Calculated properties

crystal; symmetry; system; method; remark; result
Ta2AgCuO6; R32, No. 155; -; MACE-MPA-0 (machine-learned potential); -; volume 11.9 Å³ per atom
CdI2-type tin diselenide; -; +1.5% uniaxial strain along [1-100], other dimensions held; DFT (LDA); without LO-TO splitting; highest zone-center phonon 241 cm⁻¹
LaY2LuO6; P3m1; +4.5% uniaxial strain along [0001], other dimensions held; SevenNet-0+D3(BJ) (machine-learned potential); -; "energy relative to the unstrained cell 13.21 meV/atom; uniaxial stress, positive in tension 6.578 GPa"
CdMnTe2; Cm; -; DFT (PBE); -; electron effective mass 0.15 electron masses